{"formula": "monoclinic Cu₂Cr₂O₇Cl₂", "sg": "C2", "case": "element: Li", "xc": "the filling of voids (a learned potential's choice of filling)", "incorporated Li content x (atoms/f.u.)": 1}
{"formula": "trigonal Er₂Cr₄O₁₅", "sg": "P3̄", "case": "element: Li", "xc": "the filling of voids (a learned potential's choice of filling)", "incorporated Li content x (atoms/f.u.)": 1}
{"formula": "trigonal AgVF₆", "sg": "P312", "case": "element: Li", "xc": "the filling of voids (a learned potential's choice of filling)", "incorporated Li content x (atoms/f.u.)": 1}
{"formula": "monoclinic MgMn₃CrO₈", "sg": "Cm", "xc": "the filling of voids (a learned potential's choice of filling)", "incorporated Li content x (atoms/f.u.)": 1}
{"formula": "monoclinic Li₄Ti₃O₈", "sg": "C2", "case": "element: Li", "xc": "the filling of voids (a learned potential's choice of filling)", "incorporated Li content x (atoms/f.u.)": 1}
{"formula": "spinel LiV₂O₄", "case": "element: Li", "xc": "the filling of voids (a learned potential's choice of filling)", "incorporated Li content x (atoms/f.u.)": 1}
{"formula": "monoclinic CoPO₄", "sg": "Cc", "xc": "the filling of voids (a learned potential's choice of filling)", "incorporated Li content x (atoms/f.u.)": 1}
{"formula": "CoGeF8", "sg": "P21/c", "xc": "the filling of voids (a learned potential's choice of filling)", "incorporated Li content x (atoms/f.u.)": 1}